Computed values

* step CH₃OH* → CH₂OH* + H* on hfac-precovered Rh(111) (1.3 hfac/nm²), 1.57 nm² cell, hfac: hexafluoroacetylacetonate: harmonic transition-state theory on optB88-vdW//rev-vdW-DF2 (remark: the same calculation in rev-vdW-DF2 missed its lab check on clean surfaces' barriers) log10 of the forward rate constant in s⁻¹ (200 °C) 4.7, log10 of the forward rate constant in s⁻¹ (300 °C) 6.1, log10 of the forward rate constant in s⁻¹ (400 °C) 7.1, log10 of the backward rate constant in s⁻¹ (300 °C, per site at unit coverages) 6.7